DFT results

At the r²SCAN+rVV10 level, the etch step (*Ge)(*Si)(*SiCl)SiCl + Cl(g) → (*Ge)(*SiCl)SiCl2 + *Si• (Cl• breaking the Si-Si back bond; Ge in place of one of the site's Si neighbours) on Si(100)-(2×1):Cl with one Cl on each dimer atom (1.18 nm^2 surface supercell) (remark: without the halogen atom's spin-orbit coupling) shows a ZPE correction to the adsorption energy before reaction of 0.01 eV and a ZPE correction to the reaction energy (separated reactants → product) of 0.02 eV.
According to r²SCAN+rVV10, the reaction H2(g) + Cl* → H* + HCl(g) (exchange with a surface group; the molecule's H atom bonds to the surface group's Cl atom, and the rest of the molecule stays on the surface) at a surface Ga atom on otherwise adsorbate-free GaP(110) (a neighbouring P is H-terminated, 1.25 nm² supercell) (remark: includes a rearrangement of the surface; that state lies past the path's highest saddle) has a ZPE correction to the pre-reaction adsorption energy of 0.07 eV.
According to r²SCAN+rVV10, the etch step (*Si)SiCl3 + H(g) → *Si• + SiHCl3(g) (H• breaking the last Si-Si back bond; once the site has reacted with 2 Cl2) on Si0.5Ge0.5(100)-(2×1) with one Cl per dimer atom (initial coordination shell of one Si at the site: 3 Cl at 2.05, 2.06 and 2.06 Å, 1 Si at 2.46 Å, supercell area 1.22 nm²) (remark: includes the strain of a crowded layer; one random arrangement of the alloy) has a ZPE correction to the adsorption energy before reaction of 0.03 eV and a difference in zero-point vibrational energy between the separated products and the separated reactants of 0.20 eV.
According to r²SCAN+rVV10, the ligand transfer O* + SiF4 → O-SiF3* + F*, which hands F to a top Mg atom (originally bonded to 5 O) on MgO (100) surface, no adsorbates (1.41 nm^2 surface supercell) has a ZPE correction to the adsorption energy before reaction of 0.04 eV.
At the r²SCAN+rVV10 level, the reaction O-SiH2I* + H2O2 → O-SiHI(OH)* + H2O (oxidant's insertion; following O-H* + SiH2I2 → O-SiH2I* + HI; the grafted Si is bonded to one O of the surface) on α-cristobalite SiO2(101) slab with 4.9 single Si–OH groups per square nanometer of surface (slab area 1.63 nm² per cell) shows a ZPE correction to the pre-reaction adsorption energy of 0.07 eV.
At the r²SCAN+rVV10 level, the ligand transfer F* + Al(CH3)3 → CH3* + AlF(CH3)2, which hands CH3 to a top Sc atom (originally bonded to 5 F; already with 1 CH3 in place of as many F) on 5-coordinated surface site of ScF3 (100) (1.62 nm^2 surface supercell) shows a ZPE correction to the adsorption energy before reaction of 0.05 eV and a difference in zero-point vibrational energy between the separated products and the separated reactants of 0.02 eV.
According to r²SCAN+rVV10, the etch step (*Ge)2(*GeH)Ge(OH) + HBr(g) → (*Ge)2(*GeH)GeBr + H2O(g) (HBr replacing OH) on Ge(100)-(2×1), with one OH and one H on each dimer, and every OH on the same side of the row (at the Ge that starts bonded to O at 1.80, Ge at 2.44, Ge at 2.45 and Ge at 2.52 Å, whose 1.80 Å bond breaks, 1.28 nm² cell) (remark: a proton is already shared or passed in the adsorbed state) has a zero-point energy correction to the adsorption energy prior to reaction of 0.15 eV.